Calculated properties

We ran r2SCAN+rVV10 on the reaction Ru(tmm)(CO)3 → Ru(tmm)(CO)2* + CO* (Ru(tmm)(CO)3 = tricarbonyl(trimethylenemethane)ruthenium) at a full inhibitor layer of butylamine (bound by BuNH2 → C4H10N* + ½ H2; 2.5 per nm²), less one molecule per cell, on Ru(0001) (clean surface) (1.57 nm² supercell) and found that its shorter reacting Ru-C distance at the transition state is 1.87 Å, its longer reacting Ru-C distance at the transition state is 2.90 Å and its transition-state Ru–Ru distance between the reacting atoms is 2.97 Å.